LiBa2InTe3 in P3m1 by DD-r²SCANH with spin-orbit coupling → excess of the least direct gap over the band gap by DD-r2SCANH 0.25 eV
Na3TaSeS3 in R3c by DD-r²SCANH with spin-orbit coupling → excess of the least direct gap over the band gap by DD-r2SCANH 0.00 eV